crystal; case; theory; remark; thermodynamically stable charge state with the Fermi level at the Ge valence band maximum [e]; equilibrium defect charge for the Fermi level at E_C of Ge [e]
Ge vacancy near the Si(001)/pseudomorphic Ge interface; 0.7 Å into the Ge from interface 1, at a site bonded to 2 Ge + 2 Si; HSE06; "one site in one model; shallow levels aren't counted"; 0.00; -2